Computed values

HSE predicts that Si_Ga in monoclinic gallium(III) oxide (lowest-energy configuration for each charge state) (remark: not checked against measurements) has a relaxation volume (charge +1, Fermi level at the valence band top) of -4.5 Å³, a relaxation volume (charge +1, Fermi level at the conduction band bottom) of 2.9 Å³, a slope of the formation energy with tensile biaxial strain in the (001) plane (charge +1, Fermi level at the valence band top) of 60 meV/% and a slope of the formation energy with tensile strain under uniaxial stress along [100] (charge +1, Fermi level at the valence band top) of 3 meV/%. scalar-relativistic r2SCAN predicts that the chromium–strontium neutral-atom pair in isolation (positive sign corresponds to δ+ on Sr, lowest electronic state obtained) has a dipole moment (0.6 Å apart) of 2.67 D, a dipole moment (0.7 Å apart) of 2.40 D, a dipole moment (0.8 Å apart) of 0.96 D, a dipole moment (0.9 Å apart) of 0.48 D, a dipole moment (1 Å apart) of 0.05 D and a dipole moment (1.1 Å apart) of -0.17 D. ωB97M-V/SMD//B3LYP-D4 with 12 explicit outer waters and a learned potential's vibrations predicts that the aqueous conversion of [CuF(H2O)3] (tetrahedral, singlet) to [CuF(H2O)] (linear, singlet) (any H2O consumed or released counted as liquid water) (remark: not checked against measurements; unsure by about 10 kJ/mol) has a standard Gibbs energy change at 25 °C of 11.0 kJ/mol. GGA-PBEsol predicts that randomly distributed Al vacancies in cubic Al2 Ca1 [Fd-3m, #227] (c = 5.9/100 per lattice site, or 9% relative to Al sites only) has a root-mean-square displacement of the atoms from their lattice sites of 0.04 Å and a largest principal strain against the perfect crystal at equal volume (in any cell, uncertain by up to 2 points) of 0.2 %. B2GP-PLYP-D3(BJ)//ωB97X-D3(BJ) gives the gas-phase dissociative electron attachment e⁻ + CH2ClCH2Cl → CH2ClCHCl + H⁻ (parent molecule: 1,2-dichloroethane) (remark: not checked against measurements) a thermochemical threshold energy at 0 K of 3.53 eV. r²SCAN predicts that an In atom (bonded to 6 O; 3.80 Å from the defect) at an O vacancy (charge 0; the missing O was bonded to 3 In; nearest metals In at 1.8 Å, In at 2.3 Å, In at 2.3 Å, Ga at 3.6 Å and Zn at 3.6 Å) in reduced-density amorphous InGaZnO4 (ρ = 5.53 g cm⁻³) (remark: such values missed their lab check, which had only other elements; a learned potential made the glass) has a quadrupole coupling C_Q of ¹¹⁵In of -190 MHz and a field-gradient asymmetry η of 0.54. rev-vdW-DF2 gives the band of the bend of OH bonded to two Hf (the lower in wavenumber of 2 such; one mode per cell) at the reacting site before the step O-H* + ZnEt2 → O-ZnEt* + C2H6 on hydroxylated monoclinic HfO2(-111) with terminal and bridging OH densities of 2.3 and 2.3 nm⁻² respectively (lateral cell size 1.3 nm²) (remark: not checked against measurements) an infrared intensity (per cell, field normal to the surface) of 29 km/mol. LDA on r2SCAN+rVV10 geometries predicts that a short-circuited Ru(0001)/Hf0.5Zr0.5O2(111)/Ru(0001) capacitor with a polar Pca2_1 film (6 cation planes thick, ordered alloy, hcp Ru strained to fit the film, abrupt single-domain model, polarization counted from cubic fluorite, with Al in place of all the outermost cations and 1/2 O removed for each outermost cation at its top interface, polarized toward the top interface) (remark: the same calculation in HSE06 missed its lab check) has an electron barrier (interface that the polarization points away from) of 1.48 eV, an electron barrier (interface that the polarization points toward) of 1.49 eV, a hole barrier (interface that the polarization points away from) of 2.51 eV and a hole barrier (interface that the polarization points toward) of 2.51 eV. RPBE//rev-vdW-DF2 gives the reaction Rh(CH3C(O)CHC(CH2)O)(cod)* → Rh(cod)* + CH3C(O)CHC(CH2)O* on Rh(211) (cod: 1,5-cyclooctadiene) (remark: this method puts whole depositions too far uphill) a reaction energy (each species adsorbed separately) of -0.90 eV. ωB97M-V//ωB97X-D3(BJ) gives the gas-phase dissociative ionization e⁻ + Cu(acac)(N2) → Cu(acac)⁺ + N2 + 2 e⁻ (acac: acetylacetonato) (remark: not checked against measurements; the double hybrid and the other functionals disagree) a thermochemical threshold energy at 0 K of 8.38 eV. ωB97M-V//ωB97X-D3(BJ) predicts that the gas-phase dissociative ionization e⁻ + AlMe2(nBu) → AlMe(nBu) + CH3⁺ + 2 e⁻ (remark: not checked against measurements) has a thermochemical threshold energy at 0 K of 13.41 eV. transition-state theory on rev-vdW-DF2//r2SCAN+rVV10 gives the reaction O-H* + RuO4 → O-RuO3(OH)* at a full inhibitor layer of butyltrihydroxysilane (bound by Si(nBu)(OH)3 + H* → SiC4H11O2* + H2O; 2.8 per nm²), less one molecule per cell, on amorphous SiO2 with 4.1×10¹⁴ OH/cm² (10 Pa gas pressure, 1.45 nm² cell) (remark: not checked against measurements; one patch of a glass that a learned potential made; the slab has a lower form; with estimated vibrations) a log10 of the rate constant of the reaction from the adsorbed state in s⁻¹ (250 °C) of 0.4. B2GP-PLYP-D3(BJ)//ωB97X-D3(BJ) gives the gas-phase dissociative electron attachment e⁻ + SnH(OMe)2 → SnH(OMe) + OCH3⁻ (remark: not checked against measurements) a thermochemical threshold energy at 0 K of 0.25 eV. r2SCAN-D4//ωB97X-D3(BJ) gives dissociative electron attachment to gas-phase WFCl4 yielding WCl4⁻ + F (remark: not checked against measurements) a thermochemical threshold energy at 0 K of 2.53 eV. ωB97M-V without VV10//ωB97X-D3(BJ) gives gaseous B(tBu)Cl2 (name: (tert-butyl)dichloroborane) (remark: not checked against measurements) a mean static electronic polarizability of 13.5 Å³. r2SCAN-D4/SMD//B3LYP-D4 gives the H3PO4-promoted aqueous hydrolysis of the Si-Si bond of SiH(SiH3)2-SiH3 (Si cluster model) (3 additional explicit water molecules, 1 M etchant, associative mechanism) (remark: this method missed its lab check; in ωB97M-V/SMD it lies below a neighboring minimum, so is no barrier from that side) a Gibbs energy of the first transition state relative to the separated reactants (Si-O forms and 2 H transfers, 25 °C) of 129.2 kJ/mol.